Within r2SCAN, PdAgSn4 [P4/mmm] is found to have a volume per atom of 24 Å3/atom. Lu3As2Se [P-3m1] was studied in r2SCAN, where its free-carrier plasma energy without interband screening equals 4.20 eV, its minimum Drude plasma frequency over polarization directions equals 3.53 eV, its position of the lowest plasmon resonance equals 1.43 eV, its width of the transparency window above the plasmon equals 0.41 eV, its solar absorptance of an opaque sample equals 58 % and its fraction of daylight transmitted by a 10-nm-thick film equals 60 %. Ba(VO)2(PO4)2 [P21/c] was studied in r²SCAN+U, where its MFA critical temperature T_c equals 11 K, its Curie–Weiss θ equals -4.3 K, its spin-wave bandwidth equals 5.9 meV, its maximum spin wave speed c_max equals 1.8 km/s and its slowest magnon speed equals 0.49 km/s. Within r2SCAN, Ti2Cu2GeSiAs2 [P-4m2] is found to have an ε_2 at 0.5 eV excluding the intraband (Drude) term of 39, an ε_2 at 0.75 eV excluding the intraband (Drude) term of 32, an ε_2 at 1 eV excluding the intraband (Drude) term of 28, an ε_2 at 1.25 eV excluding the intraband (Drude) term of 29, an ε_2 at 1.5 eV excluding the intraband (Drude) term of 28 and an ε_2 at 2 eV excluding the intraband (Drude) term of 19. DyCo2Si2 [I4/mmm] was studied in r2SCAN, where its Dy 5d PDOS at E_F (states/eV/Dy atom) equals 0.45, its Co 3d PDOS at E_F (states/eV/Co atom) equals 0.57 and its Si 3p PDOS at E_F (states/eV/Si atom) equals 0.17. Within r2SCAN, Ba5AgAu4 [P4/mmm] is found to have a stiffness coefficient c11 of 57.1 GPa, a stiffness coefficient c12 of 22.9 GPa, a stiffness coefficient c13 of 23.2 GPa, a stiffness coefficient c33 of 55.3 GPa, a stiffness coefficient c44 of 12.3 GPa and a stiffness coefficient c66 of 12.9 GPa. Within r2SCAN, BaTiNiAs2 [I-4m2] is found to have a formation energy from the elements of -1.0 eV/atom. Within r2SCAN, YbPdSn2 [Cmcm] is found to have an ε_2 at 3 eV excluding the intraband (Drude) term of 14 and an ε_2 at 5 eV excluding the intraband (Drude) term of 7.5. Within r²SCAN+rVV10, bromine chloride [Cmcm] is found to have a stiffness coefficient c11 of 18.3 GPa, a stiffness coefficient c12 of 6.1 GPa, a stiffness coefficient c13 of 6.9 GPa, a stiffness coefficient c22 of 16.9 GPa, a stiffness coefficient c23 of 15.0 GPa and a stiffness coefficient c33 of 37.8 GPa. CsSeO2Cl [P21/m] was studied in r2SCAN, where its EFG tensor eigenvalue V_zz for Cs equals -2.89 ×10²¹ V/m², its EFG asymmetry (Cs) equals 0.47, its magnitude of the Cs quadrupole coupling constant equals 0.239 MHz, its highest-frequency Cs NQR line equals 0.050 MHz, its EFG tensor eigenvalue V_zz for Se equals -33.5 ×10²¹ V/m² and its EFG asymmetry (Se) equals 0.66. YRhB4 [Pbam] was studied in r2SCAN, where its Drude plasma energy ħΩ_p equals 2.76 eV, its r.m.s. Fermi speed equals 3.76 ×10⁵ m/s, its bulk resistivity × electron mean free path equals 25.8 ×10⁻¹⁶ Ω m², its minimum unscreened plasma frequency equals 2.25 eV, its largest intraband plasma frequency equals 3.00 eV and its resistivity–mean free path product along the best axis equals 21.7 ×10⁻¹⁶ Ω m². SbH3SO4F6 [P-1] was studied in r²SCAN+rVV10, where its first-neighbor distance r(H–O) equals 1.00 Å, its first-neighbor distance r(S–O) equals 1.41 Å, its first-neighbor distance r(H–F) equals 1.53 Å and its first-neighbor distance r(Sb–F) equals 1.87 Å. Within r2SCAN, Ba2Rh3Sn [R-3m] is found to have an ε_2 at 0.5 eV excluding the intraband (Drude) term of 30, an ε_2 at 0.75 eV excluding the intraband (Drude) term of 27, an ε_2 at 1 eV excluding the intraband (Drude) term of 22, an ε_2 at 1.25 eV excluding the intraband (Drude) term of 29, an ε_2 at 1.5 eV excluding the intraband (Drude) term of 31 and an ε_2 at 2 eV excluding the intraband (Drude) term of 18. Within r2SCAN, LiPrPtSn [F-43m] (remark: 4f levels left out) is found to have an energy above the convex hull of 0.0 meV per atom, a volumetric mass density of 9.41 g/cm^3 and a formation energy E_f calculated with spin–orbit coupling (SOC) of -0.899 eV/atom. LaAu6Zn6 [Immm] was studied in r2SCAN, where its lightness (L*) equals 87, its redness (a*) equals -2, its CIELAB b* equals 5 and its CIELAB chroma C* equals 5. Within r2SCAN, YCoZn [C2/m] is found to have a Drude plasma energy ħΩ_p of 3.31 eV, a r.m.s. Fermi speed of 3.63 ×10⁵ m/s, a bulk resistivity × electron mean free path of 18.5 ×10⁻¹⁶ Ω m², a minimum unscreened plasma frequency of 2.78 eV, a largest intraband plasma frequency of 4.05 eV and a resistivity–mean free path product along the best axis of 13.3 ×10⁻¹⁶ Ω m². Within r2SCAN, SrRh4B4 [P42/n] is found to have a Drude plasma energy ħΩ_p of 3.06 eV, a r.m.s. Fermi speed of 3.15 ×10⁵ m/s, a bulk resistivity × electron mean free path of 18.0 ×10⁻¹⁶ Ω m², a minimum unscreened plasma frequency of 1.89 eV, a largest intraband plasma frequency of 4.59 eV and a resistivity–mean free path product along the best axis of 8.72 ×10⁻¹⁶ Ω m². BaLa [P4/nmm] was studied in r2SCAN, where its shortest La–La distance equals 3.76 Å and its shortest Ba–Ba distance equals 4.10 Å. Within r2SCAN, Zr4InSn [P4/mcc] is found to have an ε_2 at 0.5 eV excluding the intraband (Drude) term of 49, an ε_2 at 0.75 eV excluding the intraband (Drude) term of 32, an ε_2 at 1 eV excluding the intraband (Drude) term of 33, an ε_2 at 1.25 eV excluding the intraband (Drude) term of 22, an ε_2 at 1.5 eV excluding the intraband (Drude) term of 18 and an ε_2 at 2 eV excluding the intraband (Drude) term of 19. TlNiPaS3 [Cmcm] was studied in r²SCAN shifted to the HSE06 gap, where its long-wavelength limit of the optical refractive index n_∞ equals 3.08, its electronic part of the relative permittivity (ε_el) equals 9.48, its n at 589 nm equals 3.79, its birefringence Δn at long wavelengths equals 0.661, its Δn at 589 nm equals 1.220 and its E_onset (direct absorption, α = 1/μm) equals 1.57 eV. Within r2SCAN, Tl2SrCaF6 [P21/c] is found to have a mean Bader basin volume V_Bader of Tl of 29.7 Å3, a mean Bader basin volume V_Bader of Sr of 16.6 Å3, a mean Bader basin volume V_Bader of Ca of 11.5 Å3 and a mean Bader basin volume V_Bader of F of 16.4 Å3. Within r2SCAN, CrSi2-type WAl2 is found to have a g(E_F) of 0.73 per eV per atom. BaEu2ZnO5 [Pnma] was studied in r2SCAN, where its Pugh ratio (K/G) equals 2.19, its longitudinal sound velocity equals 5.20 km/s, its v_t equals 2.77 km/s, its mean sound velocity v_m equals 3.09 km/s, its characteristic Debye temperature Θ equals 378 K and its lower limit of lattice thermal conductivity equals 1.0 W/m·K. CsGaZrBr6 [P-31c] was studied in r²SCAN+rVV10 shifted to the HSE06 gap, where its long-wavelength limit of the optical refractive index n_∞ equals 1.95, its electronic part of the relative permittivity (ε_el) equals 3.80, its n at 589 nm equals 2.13, its birefringence Δn at long wavelengths equals 0.157, its Δn at 589 nm equals 0.317 and its reciprocal dispersive power equals 4.0. Au8AlSn2 [C2/m] was studied in r2SCAN, where its free-carrier plasma energy without interband screening equals 6.22 eV, its minimum Drude plasma frequency over polarization directions equals 5.41 eV, its position of the lowest plasmon resonance equals 10.46 eV, its localised surface plasmon Q factor (−ε_1/ε_2) for 633 nm light equals 0.96, its solar absorptance of an opaque sample equals 23 % and its fraction of daylight transmitted by a 10-nm-thick film equals 23 %. Within r2SCAN, ZrTi2NiIr2Al3 [Amm2] is found to have a Drude plasma energy ħΩ_p of 1.53 eV, a r.m.s. Fermi speed of 2.85 ×10⁵ m/s, a bulk resistivity × electron mean free path of 62.2 ×10⁻¹⁶ Ω m², a minimum unscreened plasma frequency of 0.75 eV, a largest intraband plasma frequency of 2.29 eV and a resistivity–mean free path product along the best axis of 28.3 ×10⁻¹⁶ Ω m². Within r2SCAN, Zr3Fe2Rh [P4/mmm] is found to have a B_0 of 127 GPa. Within r2SCAN, La5Cu2Sb [I4/mcm] is found to have a maximum ρλ over the transport axes of 27.2 ×10⁻¹⁶ Ω m² and a transport spin polarization of -11 %. HgFeCl14 [C2] was studied in r²SCAN+rVV10, where its average iron spin moment with its induced spin polarisation included equals 4 μ_B. Cu2CoFe3(PO4)6 [P1] was studied in r²SCAN+U, where its formation energy from the elements equals -1.9 eV/atom. Within r2SCAN, Mg3Pt7 [C2/m] is found to have a N(E_F) including spin-orbit coupling of 0.61 per eV per atom and a cohesive energy including spin-orbit coupling of 4.75 eV/atom. Within r²SCAN+U, MgMnB2O5 [P-1] is found to have a MFA critical temperature T_c of 57 K, a Curie–Weiss θ of -61 K, a spin-wave bandwidth of 6.1 meV and a maximum spin wave speed c_max of 2.8 km/s.